| compound | symmetry | system | method | remark | result |
|---|---|---|---|---|---|
| rock salt AlN with Ca on 16.7% of the cation sites and Zr on 16.7% of the cation sites | - | stress-free, one quasi-random Al32Ca8Zr8N48 cell | HSE06 on r2SCAN+rVV10 geometries | this method missed its lab check | computed E_gap (counting any defect levels) 2.58 eV |
| hydroxyl-terminated wurtzite ZnO(0001) with bridging OH at a surface density of 5.6 nm⁻² | - | surface O atom (bonded to H and 2 Zn; donating an H bond to F; 0.2 Å above the adsorbate-free surface's top heavy atom) beside reacted HF (split into F (on Zn) and H (on O)), coverage = 0.92/nm2 | PBEsol ΔSCF on r2SCAN+rVV10 geometries | its lab check passed, but had no case like this; the slab has an unscreened polarization field; the slab's own field lowers the top's lines by roughly 0.2 eV against the substrate's; other products may be lower | oxygen 1s ionisation energy referred to the adsorbate-free surface's vacuum level after calibration against a single measured line 533.71 eV; EB(O 1s) − EB(substrate O 1s) 0.19 eV |
| hydrolysis of In(OH)2(H2O)–OIn(OH)2(H2O) (a cluster mimicking In2O3) at the In–O bond promoted by NH3(aq) | - | hydrolytic pathway, 1 M etchant, 3 added explicit waters | r2SCAN-D4/SMD//B3LYP-D4 | this method missed its lab check; the change with temperature is unreliable; the metal has fewer neighbors than in many solids, so may react far more easily than its film; the metal may hold too few waters; ωB97M-V's barriers on metals are below measured ones; forms with a further bridge, which can be much lower, were left out | log10 of the reaction rate per bond in 1/s from the Eyring equation at 80 °C with 1 M etchant 7.1 |
| gaseous ScCl2(SMe)⁺ | - | doublet, cation of: dichloro(methanethiolato)scandium | ωB97X-D3(BJ) | - | central atom–ligand distance d(Sc–Cl) 2.215 Å; d(Sc–S) 2.574 Å; ∠Cl–Sc–Cl 120 °; smallest ∠(Cl–Sc–S) 100 °; widest angle at scandium between Sc–Cl and Sc–S bonds 101 ° |
| zinc-blende SiGe | F-43m | Zn on Si's site, an ordered alloy, charge -2, atom: Si with 4 Ge at 2.38 to 2.41 Å, 3.9 Å from the defect | PBEsol ΔSCF on r2SCAN geometries | such values missed their lab check; one k-point can split like atoms by about 0.3 eV; the frozen core may make Si's shifts 10 to 20% too large | Si 2p core-level shift (CLS) referenced to the ideal bulk crystal -0.55 eV |
| Cu2O(100) with bridging OH at an areal density of 5.6/nm², standing in for copper's native oxide | - | reaction [C5H7O2]* + HfCl4 → Cl* + [C5H7O2]HfCl3* at a full inhibitor layer of acetylacetone (enol) (bound by Hacac + OH* → C5H7O2* + H2O; 2.8 per nm²), 1.43 nm² supercell, gas pressure 10 Pa | transition-state theory on rev-vdW-DF2//r2SCAN+rVV10 | not checked against measurements; a product has no bond to the surface, and might desorb; from a constrained structure, not a true saddle; other bonds change too; with estimated vibrations | decadic logarithm of the reverse reaction rate constant, k in s⁻¹, at 250 °C 0.8 |
| otherwise H-covered Si(111) | - | reaction SiH3Cl(g) → SiH2Cl* + H* (dissociative adsorption) at two neighbouring top atoms (bare Si and bare Si), 1.15 nm² cell | transition-state theory on RPBE//r2SCAN+rVV10 | r2SCAN+rVV10 missed its lab check on barriers | base-10 logarithm of the per-site rate (s⁻¹, per free site) of barrier crossing from the gas at 1 Torr and 400 °C 1.0; base-10 logarithm of the per-site rate (s⁻¹, per free site) of barrier crossing from the gas at 1 Torr and 600 °C 1.4; base-10 logarithm of the per-site rate (s⁻¹, per free site) of barrier crossing from the gas at 1 Torr and 800 °C 1.7; base-10 logarithm of the per-site rate (s⁻¹, per free site) of barrier crossing from the gas at 1 Torr and 1000 °C 2.0 |
| wet-etch step in which aqueous HF cleaves the Ge-Ge bond of the GeH(SiH3)2-GeH3 cluster representing SiGe | - | explicit solvation by 3 extra waters, 1 molar etchant, direct channel, not via an adduct | ωB97M-V/C-PCM//B3LYP-D4 | this method missed its lab check | ΔG of the reactant complex vs. separated reactants (25 °C) 42.7 kJ/mol; free-energy barrier from the separated reactants for Ge–F bond formation and Ge–Ge bond cleavage with 4 hydrogen transfers at 25 °C 178.4 kJ/mol; G_rel of the product complex (25 °C, reference: infinitely separated reactants) 48.8 kJ/mol |
| hexagonal Pd2Si | No. 189 | unsupported (0001) film with a thickness of 0.55 nm, made, 3 atomic layers thick, both Pd/Si surface layers 1.75 Å above the subsurface Pd/Si layer as cut | PBEsol on rescaled r2SCAN geometries | this method missed its lab check on elements' work functions | Φ 4.62 eV |
| B3 AlP | - | point defect Ga_Al, charge-neutral | r2SCAN | - | onsite force constant Φii of the gallium atom along any direction 10.3 eV/Å² |
| elementary step CHOH* + * → CH* + OH* on Al-terminated Al3Ti(110) | - | - | r2SCAN+rVV10//rev-vdW-DF2 | not checked against measurements | reaction energy at infinite separation of the adsorbed species -2.03 eV |
| wurtzite BeO | P63mc | P on Be's site, charge +3, no free-carrier scattering, averaged over directions | PBEsol (partly with r2SCAN force constants) + T-matrix and Boltzmann transport | the same calculation in r2SCAN missed its lab check on dopants that give free carriers; the defect's scattering is probably a little low; from a small supercell, whose images affect the defect strongly; the force constants are rough | lattice contribution to the thermal conductivity at 300 K with 1 × 10¹⁷ defects per cm³ 370 W/m·K; phonon thermal conductivity at 300 K and a defect density of 1 × 10¹⁸ cm⁻³ 363 W/m·K; phonon contribution to the thermal conductivity at 300 K with 1 × 10¹⁹ defects per cm³ 305 W/m·K; κph (T = 300 K, N_def = 1 × 10²⁰ cm⁻³) 151 W/m·K; 300 K lattice thermal conductivity at a defect density of 1E21 cm-3 56.6 W/m·K |
| Be-doped layered hexagonal ZnO (25% of cation sites, layers held flat) | - | cell and ions relaxed to zero stress, single Zn36Be12O48 SQS cell | r2SCAN+rVV10 | - | mean Bader charge on Zn atoms 1.31 e; mean Bader charge on Be atoms 1.76 e; mean Bader charge on O atoms -1.42 e |
| gas-phase dissociative ionization e⁻ + GeF4(py) → GeF4 + pyridine⁺ + 2 e⁻ | - | py: pyridine | PBE0-D3(BJ)//ωB97X-D3(BJ) | not checked against measurements | 0 K thermochemical limit for the reaction 9.75 eV |
| one Ni atom on an unsupported 1H-MoS2 monolayer in which a single Mo is replaced with Re | - | - | RPBE on r2SCAN+rVV10 geometries | the same calculation in r2SCAN+rVV10 missed its lab check | adsorption energy at the most stable site, relative to the isolated atom (positive = bound) 2.65 eV; energy at the penetration transition state, referenced to the free atom 0.59 eV; energy relative to an adatom on the pristine sheet at its deepest site 0.00 eV; energy relative to an adatom on the pristine sheet at the transition state for passing through 3.24 eV |
| elementary step *C2H5 → *CH3CH + *H over Sc/Si-terminated ScSi(010) (lattice parameters ordered c < a < b) | - | - | rev-vdW-DF2 | not checked against measurements | reaction energy at infinite separation of the adsorbed species 0.90 eV |